{"compound": "Ag3Cu5O4", "space_group": "C2/m", "system": "(10-1) face", "method": "r²SCAN+U", "surface energy γ [J/m²]": 0.5}